compound	symmetry	case	functional	result
Al$_{2}$GaN$_{2}$As	P1	neutral As-site vacancy (V$_{As}$) (site 1 of 2), periodic cell with 24 atoms	SCAN	density of states within about 0.4 eV of the Fermi energy 0.118 states/eV per atom
Ta$_{2}$MoN$_{3}$ (tantalum molybdenum nitride)	P-6m2	C-for-N substitution (C$_{N}$) (next to 6 Ta), sublattice concentration 1/12	mBEEF	density of states within about 0.4 eV of the Fermi energy 0.269 states/eV per atom
hexagonal YSi$_{2}$	-	Al-for-Si substitution (Al$_{Si}$), sublattice concentration 1/24	PBEsol	density of states within about 0.4 eV of the Fermi energy 0.509 states/eV per atom
Zr-Pd compound Zr$_{3}$Pd$_{5}$	P4/mmm	-	HSE03	density of states within about 0.4 eV of the Fermi energy 0.471 states/eV per atom
Fe3GeTe2	P63/mmc	neutral Te vacancy, 36-atom cell	r2SCAN+D3(BJ)	density of states within about 0.4 eV of the Fermi energy 0.505 states/eV per atom; spin polarisation in the vicinity of the Fermi level -4.39 %; cell spin magnetic moment 42.25 μB; maximum site-projected spin moment 2.870 μB
Ru-Co compound Ru$_{7}$Co	P-6m2	Fe-for-Ru substitution (Fe$_{Ru}$) (site 4 of 4), 3.57% Fe-doped	r2SCAN	density of states within about 0.4 eV of the Fermi energy 0.875 states/eV per atom; spin polarisation in the vicinity of the Fermi level -5.20 %; cell spin magnetic moment 8.7 μB; maximum site-projected spin moment 2.892 μB
La-Pd compound La$_{3}$Pd	Cmcm	(110) surface plane, 7.3 Å thick film	HSE12	density of states within about 0.4 eV of the Fermi energy 1.024 states/eV per atom
Heusler ZrAu2In	Fm-3m	neutral Zr-on-In antisite, 32-atom cell	r2SCAN+D3(BJ)-ATM	density of states within about 0.4 eV of the Fermi energy 0.392 states/eV per atom
MgHf$_{2}$C (magnesium hafnium carbide)	P6$_{3}$/mmc	neutral Hf-site vacancy (V$_{Hf}$), periodic cell with 32 atoms	r2SCAN+rVV10	density of states within about 0.4 eV of the Fermi energy 0.603 states/eV per atom
Y-Pt-Pd-In compound YPtPdIn	P6$_{3}$mc	-	v2-sregTM	density of states within about 0.4 eV of the Fermi energy 0.542 states/eV per atom
Pt-Ag compound Pt$_{7}$Ag$_{5}$	Pmm2	neutral Pt-on-Ag antisite (Pt$_{Ag}$) (next to 5 Ag and 7 Pt), periodic cell with 36 atoms	PBEsol	density of states within about 0.4 eV of the Fermi energy 0.819 states/eV per atom
WAs$_{2}$ (tungsten arsenide)	C2/m	Zn-for-W substitution (Zn$_{W}$), sublattice concentration 1/12	r2SCAN	density of states within about 0.4 eV of the Fermi energy 0.371 states/eV per atom
Cu3Au-type Ni$_{3}$Pt	-	Ta-for-Ni substitution (Ta$_{Ni}$), sublattice concentration 1/24	BEEF-vdW	density of states within about 0.4 eV of the Fermi energy 1.454 states/eV per atom; spin polarisation in the vicinity of the Fermi level -47.90 %; cell spin magnetic moment 14.9 μB; maximum site-projected spin moment 0.692 μB
La-Sn-Bi compound La$_{3}$Sn$_{4}$Bi	I4/mcm	-	r2SCAN+SOC	density of states within about 0.4 eV of the Fermi energy 0.541 states/eV per atom
Ba-Sn-Bi compound Ba$_{3}$Sn$_{8}$Bi	P3m1	Pb-for-Sn substitution (Pb$_{Sn}$) (next to 6 Sn), 4.17% Pb-doped	HSE06	density of states within about 0.4 eV of the Fermi energy 0.375 states/eV per atom
Mg3YCu8	Cm	neutral Mg-on-Cu antisite (site 4 of 4), 36-atom cell	OFR2	density of states within about 0.4 eV of the Fermi energy 0.457 states/eV per atom